tetragonal La2V2ZnGa8 (space group I4/mmm) by DFT-PBE → net magnetic moment 0.00 μB per atom
tetragonal CsRbSn2Br6 (space group P4/mmm) by vdW-DF-cx (remark: doubtful: it includes the strain energy of another functional's geometry) → formation energy -1.52 eV per atom